First-principles data

cubic TaCo₂ (space group Fd3̄m), lithium atom occupying a tantalum lattice site (LiTa), 1 in every 8 substituted by PET-OMat-S (machine-learned potential) -> energy of substitution 0.95 eV
chalcopyrite CuAlS₂ (space group I4̄2d), oxygen atom occupying a sulfur lattice site (OS), 1 in every 16 substituted by HSE06 (remark: doubtful: it includes the strain energy of another functional's geometry) -> energy of substitution -1.94 eV
monoclinic Cu₃AsSSe₃ (space group Cm), bismuth atom occupying an arsenic lattice site (BiAs), 1 in every 4 substituted by r2SCAN -> energy of substitution -0.07 eV
cubic Li₃Tl (space group Fm3̄m), cadmium atom occupying a thallium lattice site (CdTl), 1 in every 8 substituted by AM05 (remark: doubtful: it includes the strain energy of another functional's geometry) -> energy of substitution 0.28 eV
cubic HfPd₃ (space group Pm3̄m), zirconium atom occupying a hafnium lattice site (ZrHf), 1 in every 8 substituted by LDA (remark: doubtful: it includes the strain energy of another functional's geometry) -> energy of substitution 0.26 eV
monoclinic Cu₂CoCrO₄ (space group C2/m), gallium atom occupying a chromium lattice site (GaCr), 1 in every 4 substituted by r2SCAN -> energy of substitution 1.10 eV
trigonal TaW₃S₂Se₆ (space group P3m1), arsenic atom occupying a sulfur lattice site (AsS) (site 2 of 2), 1 in every 6 substituted by HSE06+D3(BJ) (remark: doubtful: it includes the strain energy of another functional's geometry) -> energy of substitution 2.20 eV
BaAu4In6 (space group P-6m2), Pb substituting for In (11-fold site), 1 in 18 by r2SCAN+rVV10+SOC (remark: doubtful: it includes the strain energy of another functional's geometry) -> energy of substitution 0.67 eV
monoclinic Ca₃V₂O₈ (space group C2/m), tellurium atom occupying a calcium lattice site (Te_{Ca}) (site 2 of 2), 1 in every 12 substituted by r2SCAN -> energy of substitution 7.86 eV
Rb2Cd2OSe2 (space group C2/m), Sb substituting for Se, 1 in 8 by r2SCAN -> energy of substitution 2.61 eV
tetragonal GeSi₇ (space group P4̄m2), cobalt atom occupying a silicon lattice site (CoSi) (site 3 of 4), 1 in every 28 substituted by MACE-MPA-0 (machine-learned potential) -> energy of substitution 1.13 eV
Cr3Si-type V₃Ge, tin atom occupying a germanium lattice site (Sn_{Ge}), 1 in every 8 substituted by BEEF-vdW -> energy of substitution 1.17 eV
monoclinic Mg₂Cd₃Se₂Te₃ (space group Cm), bismuth atom occupying a tellurium lattice site (BiTe) (site 2 of 3), 1 in every 9 substituted by PET-OMat-S (machine-learned potential) -> energy of substitution 1.88 eV
cubic NiSi₂ (space group Fm3̄m), chromium atom occupying a nickel lattice site (CrNi), 1 in every 16 substituted by LDA (remark: doubtful: it includes the strain energy of another functional's geometry) -> energy of substitution 0.38 eV
SrCoRuGe2 (space group I-4m2), Ir substituting for Co, 1 in 5 by LDA (remark: doubtful: it includes the strain energy of another functional's geometry) -> energy of substitution -0.60 eV
monoclinic Li₂NbO₃ (space group C2/m), vanadium atom occupying a niobium lattice site, 1 in every 6 substituted by SCAN+rVV10 (remark: doubtful: it includes the strain energy of another functional's geometry) -> energy of substitution -0.23 eV